SCAN+rVV10 run on TaW₃SSe₇ in P3m1, uniaxial strain ε = -1.5% along [11-20] finished: density of states N(E) averaged over approximately E_F ± 0.4 eV = 0.203 states/eV per atom